| Compound | Symmetry | Theory | Calculated E_g [eV] |
|---|---|---|---|
| MgAl3GeN5 | P21 | r2SCAN | 3.76 |
| BeB2 | F-43m | HSE06 | 1.50 |
| orthorhombic K3TiTe3 | Cmce | r2SCAN+rVV10 | 0.87 |
| tetragonal Mg5VO6 | P4/mmm | r2SCAN | 1.36 |